* CsRbBr<sub>2</sub>F<sub>2</sub> (I4mm): DFT-LDA mean electron effective mass 1.09 m_e
* Mo6PtAg (Pm-3): GGA-PBEsol lattice constant a 4.969 Å, density 11.89 g/cm³, mean distance to the nearest neighbour 2.549 Å
* Cd7S4Se3 (R3m): GGA-PBEsol elastic constant C13 40.98 GPa, elastic constant C33 89.92 GPa, elastic constant C44 13.98 GPa, Poisson's ratio (Hill average) 0.368, longitudinal speed of sound in a polycrystal 3.877 km/s, transverse speed of sound in a polycrystal 1.770 km/s
* HgZn3Se4 (P3m1): PET-OMAD-S (machine-learned potential) bulk modulus 57 GPa